Formula  Space group  Theory  Result
Ti4Co3  R-3, No. 148  r²SCAN+SOC  magnetocrystalline anisotropy constant 0.0076 MJ/m³; magnetic anisotropy energy (MAE) 0.0013 meV per magnetic atom
YCo2AsN  Cmcm, No. 63  r²SCAN+SOC  magnetocrystalline anisotropy constant 0.20 MJ/m³; magnetic anisotropy energy (MAE) 0.043 meV per magnetic atom
PdGaRhO6  P4_2nm, No. 102  r²SCAN+SOC  magnetocrystalline anisotropy constant 3.36 MJ/m³; magnetic anisotropy energy (MAE) 1.9 meV per magnetic atom
VPd5P  P4/mmm, No. 123  r²SCAN+SOC  magnetocrystalline anisotropy constant 0.13 MJ/m³; magnetic anisotropy energy (MAE) 0.083 meV per magnetic atom; magnetic anisotropy field HK 1.3 T; magnetic hardness parameter κ 1.64; upper limit of the energy product 12 kJ/m³
hexagonal Gd2O3  P-3m1  r²SCAN+SOC  magnetocrystalline anisotropy constant 0.094 MJ/m³; magnetic anisotropy energy (MAE) 0.021 meV per magnetic atom
Sc6Co5Zn  Immm, No. 71  r²SCAN+SOC  magnetocrystalline anisotropy constant 0.025 MJ/m³; magnetic anisotropy energy (MAE) 0.0061 meV per magnetic atom
K2MnBr5  I4mm, No. 107  r²SCAN+SOC  magnetocrystalline anisotropy constant -0.032 MJ/m³; magnetic anisotropy energy (MAE) -0.052 meV per magnetic atom
MnInCl6  C2  r²SCAN+SOC  magnetocrystalline anisotropy constant 0.0054 MJ/m³; magnetic anisotropy energy (MAE) 0.0067 meV per magnetic atom
NiPdPtIn  F-43m, No. 216  r²SCAN+SOC  magnetocrystalline anisotropy constant -0.96 MJ/m³; magnetic anisotropy energy (MAE) -0.36 meV per magnetic atom
FePd5Au6  Immm, No. 71  r²SCAN+SOC  magnetocrystalline anisotropy constant 0.39 MJ/m³; magnetic anisotropy energy (MAE) 0.47 meV per magnetic atom; magnetic anisotropy field HK 3.9 T; magnetic hardness parameter κ 2.82; upper limit of the energy product 12 kJ/m³
Fe5Ni2Pt  I4/mmm  r²SCAN+SOC  magnetocrystalline anisotropy constant 0.95 MJ/m³; magnetic anisotropy energy (MAE) 0.082 meV per magnetic atom; magnetic anisotropy field HK 1.2 T; magnetic hardness parameter κ 0.55; upper limit of the energy product 772 kJ/m³
Sr2MnSnO6  P4/mmm  r²SCAN+SOC  magnetocrystalline anisotropy constant -0.015 MJ/m³; magnetic anisotropy energy (MAE) -0.011 meV per magnetic atom
Hf2CoPt9  P4/mmm, No. 123  r²SCAN+SOC  magnetocrystalline anisotropy constant 0.51 MJ/m³; magnetic anisotropy energy (MAE) 0.60 meV per magnetic atom
Ta3VMn2  P4/mmm, No. 123  r²SCAN+SOC  magnetocrystalline anisotropy constant 0.13 MJ/m³; magnetic anisotropy energy (MAE) 0.072 meV per magnetic atom
VNiRhGa  I-4m2  r²SCAN+SOC  magnetocrystalline anisotropy constant 0.37 MJ/m³; magnetic anisotropy energy (MAE) 0.12 meV per magnetic atom; magnetic anisotropy field HK 4.1 T; magnetic hardness parameter κ 2.98; upper limit of the energy product 10 kJ/m³
D019 WCo3  P63/mmc  r²SCAN+SOC  magnetocrystalline anisotropy constant 1.09 MJ/m³; magnetic anisotropy energy (MAE) 0.10 meV per magnetic atom
V4FeNi5  P4/mmm, No. 123  r²SCAN+SOC  magnetocrystalline anisotropy constant -0.13 MJ/m³; magnetic anisotropy energy (MAE) -0.032 meV per magnetic atom
Fr2AgMoCl6  Fm-3m, No. 225  r²SCAN+SOC  magnetocrystalline anisotropy constant -0.0007 MJ/m³; magnetic anisotropy energy (MAE) -0.0013 meV per magnetic atom
V2Co4Ni3  C2/m, No. 12  r²SCAN+SOC  magnetocrystalline anisotropy constant 0.25 MJ/m³; magnetic anisotropy energy (MAE) 0.026 meV per magnetic atom; magnetic anisotropy field HK 1.0 T; magnetic hardness parameter κ 0.89; upper limit of the energy product 80 kJ/m³
V6FeRu5  Immm, No. 71  r²SCAN+SOC  magnetocrystalline anisotropy constant 0.073 MJ/m³; magnetic anisotropy energy (MAE) 0.010 meV per magnetic atom
Sc3Ni8Pt  R3m  r²SCAN+SOC  magnetocrystalline anisotropy constant 0.21 MJ/m³; magnetic anisotropy energy (MAE) 0.026 meV per magnetic atom
LaMn2Al2C  P4/mmm, No. 123  r²SCAN+SOC  magnetocrystalline anisotropy constant -0.13 MJ/m³; magnetic anisotropy energy (MAE) -0.039 meV per magnetic atom
HfZr3Mn8  R3m, No. 160  r²SCAN+SOC  magnetocrystalline anisotropy constant 0.22 MJ/m³; magnetic anisotropy energy (MAE) 0.033 meV per magnetic atom; magnetic anisotropy field HK 2.0 T; magnetic hardness parameter κ 1.87; upper limit of the energy product 15 kJ/m³
Ti4MnCo  P4/mmm, No. 123  r²SCAN+SOC  magnetocrystalline anisotropy constant 0.044 MJ/m³; magnetic anisotropy energy (MAE) 0.013 meV per magnetic atom; magnetic anisotropy field HK 0.22 T; magnetic hardness parameter κ 0.47; upper limit of the energy product 50 kJ/m³